{"compound": "amorphous HfO2 carrying chemisorbed O-Ru(EtCp)* (from Ru(EtCp)(dmpd) + O-H*, Hdmpd eliminated), 6.7 OH per nm²", "system": "H2 adsorbed, lateral cell area: 1.19 nm²", "method": "optB88-vdW//r2SCAN+rVV10", "remark": "not checked against measurements; one patch of a glass that a learned potential made; the reference surface relaxed to a lower form", "molecular adsorption energy, E(surface + molecule) − E(surface) − E(molecule) [eV]": -0.15}